Calculated properties

crystal & case & functional & remark & transition level below conduction band (+1/-1) [eV] \\
\hline
substitutional fluorine impurity (F_O) in low-density (5.24 g cm⁻³) amorphous InGaZnO$_{4}$ & oxygen site, original nearest neighbors: Ga 1.87 Å, In 2.11 Å, In 2.15 Å & HSE06 (relaxed in HSE06) & a learned potential made the glass; not checked against measurements; one site in one model & -0.58 \\